First-principles data

With r2SCAN, we obtain for Nb1 O7 P2 (P2_1, monoclinic) a bulk modulus of 62 GPa.